Formula, Space group, System, Functional, Result
half-Heusler SnPtSc, -, -, DFT-LDA, mean density of states in a window of roughly ±0.2 eV centred on E_F 0.916 states/eV per atom; mean carrier speed at the Fermi energy 3.406 10⁵ m/s
Ti3RePd2, P4/mmm, -, PBEsol+SOC, mean density of states in a window of roughly ±0.2 eV centred on E_F 0.993 states/eV per atom
CsKPdCl4, Pmmm, "+3% biaxial strain in the (001) plane, other dimensions held", r²SCAN, lowest zone-center optical phonon frequency (negative if imaginary) 54.16 cm^-1; direction-averaged optical dielectric constant 2.487; static refractive index n(0) averaged over directions 1.577
tetragonal Si3CGe2, I-4m2, -3.6% uniaxial strain along [110], r²SCAN, unit-cell edge length a 3.577 Å; unit-cell edge length c 15.77 Å; ρ 3.980 g/cm³; average distance from each atom to its closest neighbor 2.179 Å; shortest C nearest-neighbour distance 2.047 Å; longest center-to-vertex distance in the C coordination polyhedron 2.047 Å